First-principles data

- the gas-phase reaction MoCpEt(CO)3 → MoCpEt(CO)2 + CO: a collision-limit estimate on r2SCAN-D4//PBE0-D3(BJ) (remark: not checked against measurements) log10 k∞ (s⁻¹), upper bound, 200 °C 4.7, log10 k∞ (s⁻¹), upper bound, 300 °C 7.0, log10 k∞ (s⁻¹), upper bound, 400 °C 8.6
- two-atom system of uncharged He and Mn in free space, most stable electronic state found within the spin-unrestricted approach: scalar-relativistic r2SCAN ⟨S^2⟩ at 0.6 Å separation 0.96, ⟨S^2⟩ at 0.7 Å separation 1.14, ⟨S^2⟩ at 0.8 Å separation 3.77, ⟨S^2⟩ at 0.9 Å separation 3.79, ⟨S^2⟩ at 1 Å separation 3.85, ⟨S^2⟩ at 1.1 Å separation 3.97
- monoclinic Ga2O3, erbium atom occupying a gallium lattice site (Er_Ga), 4i Wyckoff site, 6 O neighbours, mean distance 2.00 Å, chemical potentials set to the elemental phases: r2SCAN with HSE06 band edges (remark: the guest's 4f shell is frozen; not checked against measurements) E_form (EF at midgap) -3.46 eV, favoured charge state with the Fermi energy at the middle of the band gap 0.00 e
- polycrystalline fcc Rh interconnect line with a 1 nm nonconducting liner, aspect ratio of 2, T = 295 K, totally diffuse walls, grain length matching line width: LAK + a Boltzmann-Landauer line model (remark: not checked against measurements; some of the line model's inputs missed their lab checks; the functionals differ widely on the bulk resistivity) linear resistance (R per unit length) of the line in a 8 nm wide trench 1820 Ω/μm, linear resistance (R per unit length) of the line in a 10 nm wide trench 905 Ω/μm, linear resistance (R per unit length) of the line in a 15 nm wide trench 284 Ω/μm, linear resistance (R per unit length) of the line in a 20 nm wide trench 133 Ω/μm, linear resistance (R per unit length) of the line in a 50 nm wide trench 15.1 Ω/μm, linear resistance (R per unit length) of the line in a 12 nm wide trench 529 Ω/μm
- gaseous SiClBr2I, name: dibromochloroiodosilane: r2SCAN-D4//ωB97X-D3(BJ) adiabatic ionisation energy 9.54 eV
- MnP-type NiSi in Pnma, Nb on Ni's site next to a vacancy of Ni, in the lowest form on its migration path: r2SCAN (remark: a rival form or path lies close; not checked against measurements) algebraically smallest eigenvalue of Pij, the elastic dipole tensor (positive if the crystal expands) 3.3 eV, P2, elastic dipole tensor eigenvalue with P1 ≤ P2 ≤ P3 (positive for expansion) 6.5 eV, elastic dipole tensor, max. principal value (> 0 for expansion) 11.3 eV
- antipolar orthorhombic (Pbca) ZrO2 with Gd on 6.25% of the cation sites, Ga on 6.25% of the cation sites and compensating vacancies on 3.12% of the O sites, stress-free, one quasi-random Zr28Gd2Ga2O62 cell: r2SCAN+rVV10 Gd effective coordination number 6.7, mean bond distance of Gd to its bonded neighbours 2.316 angstrom, Zr effective coordination number 6.6, mean bond distance of Zr to its bonded neighbours 2.142 angstrom, Ga effective coordination number 5.4, mean bond distance of Ga to its bonded neighbours 1.990 angstrom
- 5-layer stack of WS2 in AbA BcB CaC BcB AbA stacking, site letters run upward through the stack, cations lowercase and anions uppercase: optB86b-vdW (remark: not checked against measurements) interlayer spacing between layers 1 and 2 from the bottom (nearest atomic planes) 3.068 angstrom, interlayer spacing between layers 2 and 3 from the bottom (nearest atomic planes) 3.066 angstrom, interlayer spacing between layers 3 and 4 from the bottom (nearest atomic planes) 3.066 angstrom, interlayer spacing between layers 4 and 5 from the bottom (nearest atomic planes) 3.068 angstrom
- gaseous Nb(NH2)2⁺, triplet, cation of: diamidoniobium: B2GP-PLYP-D3(BJ)//ωB97X-D3(BJ) (remark: the singlet is spin-contaminated, so the true gap is probably about twice this) E(singlet) − E(triplet) 0.26 eV
- Ti-site Re in amorphous Ti42C17N41, mean across local environments, one per site: r2SCAN (remark: a learned potential made the glass) QB(Re) 1.47 e, Bader volume of Re 13.0 Å^3, magnetic moment on Re 0.0 μ_B, shortest Re–X distance (X = any atom) 1.98 angstrom
- Co_Pt defect in a free-standing 1T-PtS2 monolayer: HSE06 (remark: the defect holds the carrier little better than the perfect sheet does; such values missed their lab check) transition level ε(+/0) measured from the VBM -0.29 eV, transition level ε(+/0) measured down from the CBM 2.98 eV, ε(+1/0) − E_vac -7.30 eV
- m-ZrO2 (101) slab in vacuum (P21/c, 8 cation layers), clean surface: PBEsol on r2SCAN+rVV10 geometries (remark: not checked against measurements) surface energy per unit area (mean of both faces) 1.61 J m-2, ΔE vs. bulk monoclinic (P21/c) 521.4 meV per cation, magnitude of the vacuum-level step across the film 0.01 eV
- AlN(0001) with 3/4 ML NH2 and 1/4 ML NH3 on the top-layer Al atoms, reaction N-H* + Mo(MeCp)(CO)2(NO) → N-Mo(CO)2(NO)* + MeCpH (Mo(MeCp)(CO)2(NO) = dicarbonyl(methylcyclopentadienyl)(nitrosyl)molybdenum), 1.00 nm² supercell: ωB97M-V//r2SCAN+rVV10 (remark: not checked against measurements; the gaseous product is hardly bound there; the polar slab has an unscreened field) final-state energy with products adsorbed, relative to reactants at infinite separation 2.08 eV
- NiAl in Pm-3m, Fe migration by the vacancy mechanism, on Ni's site, paired with a vacancy of Ni, rich limits set by the pure elements or spontaneous vacancies, ignoring other compounds: optB86b-vdW on r2SCAN geometries (remark: the same calculation in r2SCAN missed its lab check; an upper bound; diffusion in real samples may be far faster) activation energy of diffusion with equilibrium vacancies, Ni-rich 3.87 eV, activation energy of diffusion with equilibrium vacancies, Al-rich 2.80 eV
- bare C54-TiSi2(001), reaction Mo(MeCp)(CO)2(NO) → O* + C8H7MoNO2* (Mo(MeCp)(CO)2(NO) = dicarbonyl(methylcyclopentadienyl)(nitrosyl)molybdenum), 1.57 nm² cell, gas at 10 Pa: transition-state theory on r2SCAN+rVV10 (remark: this method missed its lab check on sticking probabilities; other bonds change too; the adsorbed molecule has a nearly broken bond; the slab has a lower form) log10(net TOF / s⁻¹) at 150 °C, without competing reactions 4.2, log10(net TOF / s⁻¹) at 250 °C, without competing reactions 4.2, log10(net TOF / s⁻¹) at 350 °C, without competing reactions 4.1, log10(net TOF / s⁻¹) at 450 °C, without competing reactions 4.1
- amorphous SiO2 with 4.1 OH per nm², bis(cyclopentadienyl)cobalt adsorbed on a full inhibitor layer of acetic acid (bound by AcOH + OH* → C2H3O2* + H2O; 3.4 per nm²), 1.45 nm² cell: optB88-vdW//r2SCAN+rVV10 (remark: not checked against measurements; one patch of a glass that a learned potential made; the slab has a lower form) energy of molecular adsorption, with negative values meaning bound -0.80 eV